Calculated properties

## Cu3PSe4 [Pmn21], +2% uniaxial strain along [100]
r2SCAN meta-GGA results
d_max from P to its first coordination shell: 2.289 Å
average Poisson strain: -0.572 %

## CaTiP2O8 [C2/m], +3.6% biaxial strain in the (100) plane
r2SCAN meta-GGA results
d_max from P to its first coordination shell: 1.561 Å
ε_⊥ (normal to the (100) plane): -1.925 %

## In₄N₃P [#8], (001) in-plane biaxial strain of +2.4%
r2SCAN meta-GGA results
d_max from P to its first coordination shell: 2.500 Å
ε_⊥ (normal to the (001) plane): -2.107 %

## C₇H₅P [#7], uniaxially strained by -0.5% along [010]
HSE06+D3 results
d_max from P to its first coordination shell: 1.720 Å

## calcium gallium phosphide Ca₅Ga₂P₄ [#64], at 6 GPa
r2SCAN meta-GGA results
d_max from P to its first coordination shell: 2.764 Å
volume change: -12.24 %

## GaAl₅P₄As₂ [#8], (001) in-plane biaxial strain of -1%
r2SCAN meta-GGA results
d_max from P to its first coordination shell: 2.387 Å
ε_⊥ (normal to the (001) plane): 0.760 %

## NbP2 [C2/m], +2% biaxial strain in the (001) plane
r2SCAN meta-GGA results
d_max from P to its first coordination shell: 2.989 Å
ε_⊥ (normal to the (001) plane): -1.495 %

## AgPSe [Pnma], +1.6% biaxial strain in the (001) plane
r2SCAN meta-GGA results
d_max from P to its first coordination shell: 2.404 Å
ε_⊥ (normal to the (001) plane): -1.747 %

## Ga₃AlP₂As₂ [#42], (100) in-plane biaxial strain of +1%
HSE06 hybrid DFT results
d_max from P to its first coordination shell: 2.403 Å
ε_⊥ (normal to the (100) plane): -0.490 %

## Ga₃BN₃P [#8], at 6 GPa
r2SCAN meta-GGA results
d_max from P to its first coordination shell: 1.920 Å
volume change: -3.552 %

## In2Ga2P3As [Pm], -0.75% biaxial strain in the (001) plane
r2SCAN meta-GGA results
d_max from P to its first coordination shell: 2.560 Å
ε_⊥ (normal to the (001) plane): 0.401 %

## indium aluminum phosphide InAl₃P₄ [#38], (100) in-plane biaxial strain of -1%
GGA-PBEsol results
d_max from P to its first coordination shell: 2.498 Å
ε_⊥ (normal to the (100) plane): 0.710 %

## C₂₀H₂₀F₆O₄PS₁₂ [#2], at 3 GPa
r²SCAN+D3(BJ) results
d_max from P to its first coordination shell: 1.622 Å
volume change: -12.88 %

## LiMoPO [#51], (100) in-plane biaxial strain of +1.2%
r2SCAN meta-GGA results
d_max from P to its first coordination shell: 2.625 Å
ε_⊥ (normal to the (100) plane): -0.536 %

## In₃PAs₂ [#44], (001) in-plane biaxial strain of +1.6%
r2SCAN meta-GGA results
d_max from P to its first coordination shell: 2.592 Å
ε_⊥ (normal to the (001) plane): -1.764 %

## Ga₆AlPSb₆ [#44], (001) in-plane biaxial strain of -1%
HSE06 hybrid DFT results
d_max from P to its first coordination shell: 2.472 Å
ε_⊥ (normal to the (001) plane): 0.864 %

## cobalt phosphoselenide [#14], at 3 GPa
HSE06 hybrid DFT results
d_max from P to its first coordination shell: 2.296 Å
volume change: -2.038 %

## FrNa₂LiCu₂P₂ [#12], at 1 GPa
GGA-PBEsol results
d_max from P to its first coordination shell: 2.441 Å
volume change: -6.268 %

## Sc₂PSe [#59], (001) in-plane biaxial strain of +1.5%
r2SCAN meta-GGA results
d_max from P to its first coordination shell: 2.725 Å
ε_⊥ (normal to the (001) plane): -0.915 %

## C₁₂H₂₈NiP₂Se₄ [#14], at 4.5 GPa
r²SCAN+rVV10 results
d_max from P to its first coordination shell: 1.817 Å
volume change: -18.52 %

## Al₆PSb₅ [#47], at 3 GPa
r2SCAN meta-GGA results
d_max from P to its first coordination shell: 2.589 Å
volume change: -4.682 %

## In₄B₃P₇ [#44], at 6 GPa
r2SCAN meta-GGA results
d_max from P to its first coordination shell: 2.076 Å
volume change: -5.558 %

## Ag3P11 [Cm], -1% biaxial strain in the (100) plane
r2SCAN meta-GGA results
remark: doubtful: the result may have an error that comes from the set-up or the analysis
d_max from P to its first coordination shell: 2.552 Å

## In3GaPAs3 [Cm], +2% biaxial strain in the (001) plane
r2SCAN meta-GGA results
d_max from P to its first coordination shell: 2.610 Å
ε_⊥ (normal to the (001) plane): -1.668 %

## KTP-type RbTiPO₅, at 2.5 GPa
GGA-PBEsol results
d_max from P to its first coordination shell: 1.554 Å
volume change: -2.725 %

## β-lithium phosphate, uniaxially strained by -2% along [100]
GGA-PBEsol results
d_max from P to its first coordination shell: 1.555 Å
average Poisson strain: 0.583 %

## TaP [Cmcm], +2% biaxial strain in the (001) plane
r2SCAN meta-GGA results
d_max from P to its first coordination shell: 2.931 Å
ε_⊥ (normal to the (001) plane): 0.096 %

## MoPO₅ [#15], at 4 GPa
r2SCAN meta-GGA results
d_max from P to its first coordination shell: 1.532 Å
volume change: -6.353 %

## B₇N₃P₃As [#44], at 12 GPa
HSE06 hybrid DFT results
d_max from P to its first coordination shell: 1.875 Å
volume change: -4.722 %

## Ga₅P₃As₂ [#5], (010) in-plane biaxial strain of -3%
r2SCAN meta-GGA results
d_max from P to its first coordination shell: 2.345 Å
ε_⊥ (normal to the (010) plane): 2.490 %

## C₂Cl₄N₃P [#63], at 0.5 GPa
HSE06+D3 results
d_max from P to its first coordination shell: 1.607 Å
volume change: -5.095 %

## C₁₀H₁₀F₆IN₂P [#12], (100) in-plane biaxial strain of -1.5%
r²SCAN+D3(BJ) results
d_max from P to its first coordination shell: 1.620 Å